Computed values

| compound | space group | case | method | quadrupole coupling eQVzz/h of ⁶⁹Ga [MHz] | net spin on the atom (in its Voronoi cell) [electrons] |
|---|---|---|---|---|---|
| wurtzite GaN | P63mc | interstitial Mo, charge +2, spin 1, about Cs symmetry, nucleus: Ga with 4 N at 1.94 to 1.96 Å, 3.68 Å from the atom with the most spin, mean of 2 alike | PBEsol on HSE06 geometries | 6.30 | 0.009 |